the aqueous oxidation of the Si-Si bond of SiH2(OH)-SiH(SiH3)2 (a cluster model of silicon) by H2O2, 3 further explicit waters, etchant at 1 mol/L, multistep oxidation by LC-ωPBE-D3(BJ)/SMD//B3LYP-D4 (remark: this method missed its lab check) → ΔG(separated reactants → reactant complex) at 25 °C 26.2 kJ mol⁻¹, relative free energy ΔG of the adduct IM1 at 25 °C (separated reactants taken as zero) 73.8 kJ mol⁻¹, ΔG(separated reactants → TS2) at 25 °C with 2 H transfers in TS2 72.8 kJ mol⁻¹, second-intermediate free energy referenced to the free reactants (adduct, 25 °C) 42.9 kJ mol⁻¹, Gibbs energy of the third transition state relative to the separated reactants (Si-O forms, Si-Si breaks, O-O breaks and H transfer, 25 °C) 113.2 kJ/mol, product-complex free energy at 25 °C, referenced to the free reactants -484.8 kJ mol⁻¹
the aqueous cleavage of the Hf-N bond of Hf(OH)3-NHHf(OH)3 (a cluster model of the oxidised surface of a nitride of Hf) by H3PO4, 3 further explicit waters, etchant at 1 mol/L, a path on which the metal first binds the new group by r2SCAN-D4/SMD//B3LYP-D4 (remark: this method missed its lab check; includes the metal's uptake of water; the metal may hold too few waters; forms with a further bridge, which can be much lower, were left out) → ΔG(separated reactants → reactant complex) at 25 °C -142.6 kJ mol⁻¹, Gibbs free energy of the first transition state (Hf-O bond formation) relative to the separated reactants at 25 °C -129.6 kJ mol⁻¹, relative Gibbs energy ΔG of the intermediate (bond uncleaved, incoming non-water group bound to the metal, 25 °C, separated reactants as zero) -201.4 kJ mol⁻¹, product-complex free energy at 25 °C, referenced to the free reactants -251.4 kJ mol⁻¹
aqueous cleavage of the Si-O bond of Si(CH2NH2)(OH)2-OSiH3 (a cluster model of a low-k film or a silane's monolayer) by water (helped by H3PO4), with 3 extra explicit water molecules and 1 M etchant, via an associative route by PBE0-D3(BJ)/SMD//B3LYP-D4 (remark: this method missed its lab check) → ΔG(separated reactants → reactant complex) at 25 °C -59.4 kJ mol⁻¹, Gibbs free energy of the first transition state (Si-O bond formation) relative to the separated reactants at 25 °C -14.4 kJ mol⁻¹, relative free energy ΔG of the adduct IM1 at 25 °C (separated reactants taken as zero) -16.9 kJ mol⁻¹, Gibbs free energy of the second transition state (H transfer) relative to the separated reactants at 25 °C -5.1 kJ mol⁻¹, second-intermediate free energy referenced to the free reactants (adduct, 25 °C) -7.2 kJ mol⁻¹, TS3 free energy vs. free reactants (H transfer with Si-O bond rupture, 25 °C) -2.1 kJ mol⁻¹
scission of the Si-N bond of Si(NH2)2F-NHSiH3 (a Si3N4 model cluster) by HF2⁻ in aqueous solution, with 4 extra explicit water molecules and 1 M etchant, via an associative route by ωB97M-V/C-PCM//B3LYP-D4 (remark: this method missed its lab check) → ΔG(separated reactants → reactant complex) at 25 °C 35.5 kJ mol⁻¹, G(TS1) − G(separated reactants) for Si–F bond formation with H transfer at 25 °C 44.3 kJ mol⁻¹, relative free energy ΔG of the adduct IM1 at 25 °C (separated reactants taken as zero) 14.0 kJ mol⁻¹, Gibbs free energy of the second transition state (H transfer) relative to the separated reactants at 25 °C 18.7 kJ mol⁻¹, second-intermediate free energy referenced to the free reactants (adduct, 25 °C) -17.5 kJ mol⁻¹, TS3 free energy referenced to the free reactants (Si-F bond making, 25 °C) 25.3 kJ mol⁻¹
Si-Si bond cleavage in Si(OH)3-SiH3 (a cluster model of silicon) by OH⁻ in aqueous solution, 1 further explicit water, etchant at 1 mol/L, associative path by ωB97M-V/C-PCM//B3LYP-D4 (remark: this method missed its lab check; with so few waters the separated reactants lie too high, so the etchant seems too reactive) → ΔG(separated reactants → reactant complex) at 25 °C -43.0 kJ mol⁻¹, G(TS1) − G(separated reactants) for Si–O bond formation with H transfer at 25 °C -1.6 kJ mol⁻¹, relative free energy ΔG of the adduct IM1 at 25 °C (separated reactants taken as zero) -31.1 kJ mol⁻¹, Gibbs free energy of TS2 (Si–Si bond cleavage) relative to the separated reactants at 25 °C -36.2 kJ mol⁻¹, second-intermediate free energy referenced to the free reactants (bond broken, entering group bonded to the centre, 25 °C) -75.8 kJ mol⁻¹, Gibbs free energy of TS3 (H transfer) relative to the separated reactants at 25 °C -53.9 kJ mol⁻¹
aqueous-phase B–O bond scission by H2O in the B(OH)2–OSi(OH)3 cluster model of borosilicate glass, associative route in pure H₂O, 3 explicit waters in addition to the reactants by DLPNO-CCSD(T)/CBS//B3LYP-D4 plus ωB97M-V/SMD solvation (remark: this method missed its lab check) → ΔG(separated reactants → reactant complex) at 25 °C 9.2 kJ mol⁻¹, Gibbs free energy of the first transition state (B-O bond formation) relative to the separated reactants at 25 °C 44.6 kJ mol⁻¹, relative free energy ΔG of the adduct IM1 at 25 °C (separated reactants taken as zero) 37.6 kJ mol⁻¹, Gibbs free energy of the second transition state (H transfer) relative to the separated reactants at 25 °C 55.5 kJ mol⁻¹, second-intermediate free energy referenced to the free reactants (adduct, 25 °C) 54.1 kJ mol⁻¹, TS3 free energy vs. free reactants (H transfer with B-O bond rupture, 25 °C) 64.5 kJ mol⁻¹
reaction of the HF2⁻ ion with Si(GeH3)(OH)2-H (a cluster model of SiGe) in water that breaks the Si-H bond, with 3 extra explicit water molecules and 1 M etchant, via an associative route by ωB97M-V/SMD//B3LYP-D4 (remark: this method missed its lab check) → ΔG(separated reactants → reactant complex) at 25 °C 11.3 kJ mol⁻¹, Gibbs free energy of the first transition state (Si-F bond formation and 2 H transfers) relative to the separated reactants at 25 °C 52.6 kJ mol⁻¹, free energy ΔG of the reaction intermediate referenced to infinitely separated reactants (adduct, 25 °C) 23.0 kJ mol⁻¹, ΔG(TS2, Si–H cleavage + H transfer) vs. separated reactants at 25 °C 54.2 kJ mol⁻¹, product-complex free energy at 25 °C, referenced to the free reactants -85.3 kJ mol⁻¹
HCl attack on a GeH2(SiH3)-SiH3 cluster representing SiGe with Ge–Si bond rupture in aqueous medium, adduct-free direct pathway, 1 M etchant as a preformed complex, 3 added explicit waters by ωB97M-V/SMD//B3LYP-D4 (remark: this method missed its lab check) → ΔG(separated reactants → reactant complex) at 25 °C 30.6 kJ mol⁻¹, Gibbs energy of activation Δ‡G at 25 °C referenced to the separated reactants (Ge–Cl bond making, Ge–Si bond breaking, hydrogen transfer) 152.5 kJ mol⁻¹, product-complex free energy at 25 °C, referenced to the free reactants -2.8 kJ mol⁻¹
the aqueous cleavage of the Si-O bond of Si(CH3)3-OSiH3 (a cluster model of a low-k organosilicate) by H2F3⁻, 3 further explicit waters, etchant at 1 mol/L, direct path with no adduct by PBE0-D3(BJ)/SMD//B3LYP-D4 (remark: this method missed its lab check) → ΔG(separated reactants → reactant complex) at 25 °C 30.0 kJ mol⁻¹, free energy of activation for Si–F bond formation with Si–O bond cleavage and 2 hydrogen transfers at 25 °C, measured from the isolated reactants 89.5 kJ mol⁻¹, product-complex free energy at 25 °C, referenced to the free reactants 26.9 kJ mol⁻¹
Ge–O bond cleavage in Ge(OH)2F-OGe(OH)3 (a cluster model of GeO2) by H2O2 in aqueous solution with the reagent's O–O bond left intact, with 3 extra explicit water molecules and 1 M etchant, via an associative route by ωB97M-V/SMD//B3LYP-D4 (remark: this method missed its lab check) → ΔG(separated reactants → reactant complex) at 25 °C 13.5 kJ mol⁻¹, G(TS1) − G(separated reactants) for Ge–O bond formation with H transfer at 25 °C 26.4 kJ mol⁻¹, relative free energy ΔG of the adduct IM1 at 25 °C (separated reactants taken as zero) 25.4 kJ mol⁻¹, Gibbs free energy of the second transition state (H transfer) relative to the separated reactants at 25 °C 31.3 kJ mol⁻¹, second-intermediate free energy referenced to the free reactants (adduct, 25 °C) 30.5 kJ mol⁻¹, Gibbs free energy of TS3 (Ge-O bond cleavage) relative to the separated reactants at 25 °C 37.1 kJ mol⁻¹
hydrolytic cleavage of the Ge-Ge bond of GeH2(OH)-GeH3 in liquid water (cluster model for Ge), 3 additional explicit water molecules, pure water, direct pathway without an adduct by ωB97M-V/SMD//B3LYP-D4 (remark: this method missed its lab check) → ΔG(separated reactants → reactant complex) at 25 °C 17.3 kJ mol⁻¹, first-step activation free energy measured from the separated reactants (Ge–O formation with Ge–Ge scission and H transfer, 25 °C) 146.6 kJ mol⁻¹, G_rel of the intermediate after bond scission and attachment of a new group to the center (25 °C, reference: separated reactants) 133.9 kJ mol⁻¹, product-complex free energy at 25 °C, referenced to the free reactants 9.5 kJ mol⁻¹
Si–O bond-breaking reaction in H3PO4-assisted aqueous hydrolysis of a low-k organosilicate, modeled by the Si(CH3)2(OH)-OSi(OH)3 cluster, with 3 extra explicit water molecules and 1 M etchant, via an associative route by PBE0-D3(BJ)/SMD//B3LYP-D4 (remark: this method missed its lab check) → ΔG(separated reactants → reactant complex) at 25 °C 4.0 kJ mol⁻¹, free energy ΔG of the reaction intermediate referenced to infinitely separated reactants (adduct, 25 °C) 96.5 kJ mol⁻¹, product-complex free energy at 25 °C, referenced to the free reactants 15.6 kJ mol⁻¹
aqueous cleavage of the Si-H bond of Si(AsH2)(SiH3)(OH)-H (a cluster model of silicon with arsenic) by HF2⁻, with 3 extra explicit water molecules and 1 M etchant, via an associative route by PBE0-D3(BJ)/SMD//B3LYP-D4 (remark: this method missed its lab check) → ΔG(separated reactants → reactant complex) at 25 °C 15.7 kJ mol⁻¹, Gibbs free energy of the first transition state (Si-F bond formation) relative to the separated reactants at 25 °C 54.0 kJ mol⁻¹, free energy ΔG of the reaction intermediate referenced to infinitely separated reactants (adduct, 25 °C) 34.8 kJ mol⁻¹, ΔG(TS2, Si–H cleavage + H transfer) vs. separated reactants at 25 °C 54.5 kJ mol⁻¹, product-complex free energy at 25 °C, referenced to the free reactants -56.1 kJ mol⁻¹
H3O⁺-mediated hydrolysis of the Si–C bond of the SiC or SiCO model cluster SiF3-CH2SiH3 in water, with 3 extra explicit water molecules and 1 M etchant, via an associative route by PBE0-D3(BJ)/SMD//B3LYP-D4 (remark: this method missed its lab check; probably too high, as the hydronium must stay beside the bond) → ΔG(separated reactants → reactant complex) at 25 °C 37.3 kJ mol⁻¹, free energy ΔG of the reaction intermediate referenced to infinitely separated reactants (adduct, 25 °C) 67.3 kJ mol⁻¹, Gibbs energy of the second transition state relative to the separated reactants (Si-O forms, Si-C breaks and 3 H transfers, 25 °C) 179.7 kJ/mol, product-complex free energy at 25 °C, referenced to the free reactants -20.2 kJ mol⁻¹
aqueous cleavage of the Si-O bond of Si(OH)-O at a bridgehead of the cage Si(OSiH2O)3SiH (a cluster model of SiO2) by acid hydrolysis with H3O⁺, with 3 extra explicit water molecules and 1 M etchant, via an associative route by PBE0-D3(BJ)/SMD//B3LYP-D4 (remark: this method missed its lab check; probably too high, as the hydronium must stay beside the bond) → ΔG(separated reactants → reactant complex) at 25 °C 35.9 kJ mol⁻¹, G(TS1) − G(separated reactants) for Si–O bond formation with H transfer at 25 °C 87.2 kJ mol⁻¹, relative free energy ΔG of the adduct IM1 at 25 °C (separated reactants taken as zero) 82.9 kJ mol⁻¹, Gibbs free energy of the second transition state (H transfer) relative to the separated reactants at 25 °C 89.2 kJ mol⁻¹, second-intermediate free energy referenced to the free reactants (adduct, 25 °C) 84.4 kJ mol⁻¹, TS3 free energy vs. free reactants (H transfer with Si-O bond rupture, 25 °C) 91.4 kJ mol⁻¹
HF attack on a Si(OSiH3)F2-OSiH3 cluster representing SiO2 with Si–O bond rupture in aqueous medium, with 3 extra explicit water molecules and 1 M etchant, via an associative route by PBE0-D3(BJ)/SMD//B3LYP-D4 (remark: this method missed its lab check) → ΔG(separated reactants → reactant complex) at 25 °C 27.1 kJ mol⁻¹, Gibbs free energy of the first transition state (Si-F bond formation and 2 H transfers) relative to the separated reactants at 25 °C 46.0 kJ mol⁻¹, relative free energy ΔG of the adduct IM1 at 25 °C (separated reactants taken as zero) 24.1 kJ mol⁻¹, second-intermediate free energy referenced to the free reactants (adduct, 25 °C) 39.0 kJ mol⁻¹, Gibbs free energy of TS3 (Si-O bond cleavage) relative to the separated reactants at 25 °C 50.4 kJ mol⁻¹, product-complex free energy at 25 °C, referenced to the free reactants 29.7 kJ mol⁻¹
HF-induced Si-Br cleavage in Si(SiH3)3-Br (halogen-etched Si cluster model, aqueous), with 3 extra explicit water molecules and 1 M etchant, via an associative route by DLPNO-CCSD(T)/CBS//B3LYP-D4 plus ωB97M-V/SMD solvation (remark: this method missed its lab check) → ΔG(separated reactants → reactant complex) at 25 °C 35.3 kJ mol⁻¹, Gibbs free energy of the first transition state (Si-F bond formation and 2 H transfers) relative to the separated reactants at 25 °C 44.7 kJ mol⁻¹, free energy ΔG of the reaction intermediate referenced to infinitely separated reactants (adduct, 25 °C) 12.5 kJ mol⁻¹, product-complex free energy at 25 °C, referenced to the free reactants 4.4 kJ mol⁻¹
reaction SiH2(OH)-SiH2OH + H2O (Si-Si cleavage, aqueous, Si cluster model), associative route in pure H₂O, 3 explicit waters in addition to the reactants by PBE0-D3(BJ)/SMD//B3LYP-D4 (remark: this method missed its lab check) → ΔG(separated reactants → reactant complex) at 25 °C 1.7 kJ mol⁻¹, relative free energy ΔG of the adduct IM1 at 25 °C (separated reactants taken as zero) 85.6 kJ mol⁻¹, Gibbs free energy of TS2 (Si–Si bond cleavage) relative to the separated reactants at 25 °C 106.7 kJ mol⁻¹, second-intermediate free energy referenced to the free reactants (bond broken, entering group bonded to the centre, 25 °C) 74.5 kJ mol⁻¹, G(TS3, 3 H transfers) − ΣG(isolated reactants) at 25 °C 68.3 kJ mol⁻¹, product-complex free energy at 25 °C, referenced to the free reactants -89.9 kJ mol⁻¹
the aqueous oxidation of the Si-H bond of SiH(SiH3)2-H (a cluster model of silicon) by H2O2, 3 further explicit waters, etchant at 1 mol/L, multistep oxidation by ωB97M-V/C-PCM//B3LYP-D4 (remark: this method missed its lab check) → ΔG(separated reactants → reactant complex) at 25 °C 36.2 kJ mol⁻¹, free energy ΔG of the reaction intermediate referenced to infinitely separated reactants (adduct, 25 °C) 118.3 kJ mol⁻¹, Gibbs free energy change from the free reactants to the second transition state (H–O bond forms as the Si–H and O–O bonds break) at 25 °C 148.9 kJ mol⁻¹, product-complex free energy at 25 °C, referenced to the free reactants -382.5 kJ mol⁻¹
scission of the Si-N bond of Si(OH)3-N(SiH3)2 (a Si3N4 model cluster) by H2PO4⁻ in aqueous solution, with 3 extra explicit water molecules and 1 M etchant, via an associative route by LC-ωPBE-D3(BJ)/SMD//B3LYP-D4 (remark: this method missed its lab check) → ΔG(separated reactants → reactant complex) at 25 °C 8.4 kJ mol⁻¹, Gibbs free energy of the first transition state (Si-O bond formation) relative to the separated reactants at 25 °C 36.4 kJ mol⁻¹, relative free energy ΔG of the adduct IM1 at 25 °C (separated reactants taken as zero) 33.1 kJ mol⁻¹, Gibbs free energy of the second transition state (H transfer) relative to the separated reactants at 25 °C 60.0 kJ mol⁻¹, second-intermediate free energy referenced to the free reactants (adduct, 25 °C) 23.5 kJ mol⁻¹, Gibbs free energy of TS3 (Si-N bond cleavage) relative to the separated reactants at 25 °C 27.1 kJ mol⁻¹
aqueous oxidation of the Si-P bond of SiH2(OH)-PH2 (a cluster model of phosphorus-doped silicon) by H2O2, stepwise oxidative pathway, 1 M etchant, 3 added explicit waters by ωB97M-V/SMD//B3LYP-D4 (remark: this method missed its lab check) → ΔG(separated reactants → reactant complex) at 25 °C 27.2 kJ mol⁻¹, relative free energy ΔG of the adduct IM1 at 25 °C (separated reactants taken as zero) 79.5 kJ mol⁻¹, Gibbs free energy of the second transition state (H transfer) relative to the separated reactants at 25 °C 87.1 kJ mol⁻¹, second-intermediate free energy referenced to the free reactants (adduct, 25 °C) 43.6 kJ mol⁻¹, Gibbs energy of the third transition state relative to the separated reactants (P-O forms, Si-P breaks, O-O breaks and 2 H transfers, 25 °C) 106.1 kJ/mol, product-complex free energy at 25 °C, referenced to the free reactants -396.5 kJ mol⁻¹
HF-mediated hydrolysis of the Si–Br bond on halogen-etched silicon in aqueous media (cluster model: SiH2(SiH3)–Br), with 3 extra explicit water molecules and 1 M etchant, via an associative route by LC-ωPBE-D3(BJ)/SMD//B3LYP-D4 (remark: this method missed its lab check) → ΔG(separated reactants → reactant complex) at 25 °C 29.4 kJ mol⁻¹, free energy ΔG of the reaction intermediate referenced to infinitely separated reactants (adduct, 25 °C) 15.4 kJ mol⁻¹, Gibbs free energy of TS2 (Si–Br bond cleavage with 2 H transfers) relative to the separated reactants at 25 °C 17.3 kJ mol⁻¹, product-complex free energy at 25 °C, referenced to the free reactants 2.7 kJ mol⁻¹
aqueous cleavage of the Si-As bond of Si(OH)3-AsH2 (a cluster model of arsenic-doped silicon) by OH⁻, with 3 extra explicit water molecules and 1 M etchant, via an associative route by LC-ωPBE-D3(BJ)/SMD//B3LYP-D4 (remark: this method missed its lab check) → ΔG(separated reactants → reactant complex) at 25 °C -9.5 kJ mol⁻¹, G(TS1) − G(separated reactants) for Si–O bond formation with H transfer at 25 °C 47.9 kJ mol⁻¹, relative free energy ΔG of the adduct IM1 at 25 °C (separated reactants taken as zero) 11.7 kJ mol⁻¹, second-intermediate free energy referenced to the free reactants (bond broken, entering group bonded to the centre, 25 °C) -32.5 kJ mol⁻¹, Gibbs free energy of TS3 (H transfer) relative to the separated reactants at 25 °C -16.0 kJ mol⁻¹, product-complex free energy at 25 °C, referenced to the free reactants -78.6 kJ mol⁻¹
aqueous hydrolysis of the Si-N bond of Si(NH2)3-N(SiH3)2 (Si3N4 cluster model) assisted by F⁻, with 3 extra explicit water molecules and 1 M etchant, via an associative route by r2SCAN-D4/SMD//B3LYP-D4 (remark: this method missed its lab check) → ΔG(separated reactants → reactant complex) at 25 °C 16.5 kJ mol⁻¹, Gibbs free energy of the first transition state (Si-O bond formation and 2 H transfers) relative to the separated reactants at 25 °C 74.4 kJ mol⁻¹, free energy ΔG of the reaction intermediate referenced to infinitely separated reactants (adduct, 25 °C) -0.2 kJ mol⁻¹, Gibbs free energy of TS2 (Si–N bond cleavage with 2 H transfers) relative to the separated reactants at 25 °C 74.7 kJ mol⁻¹, product-complex free energy at 25 °C, referenced to the free reactants -32.1 kJ mol⁻¹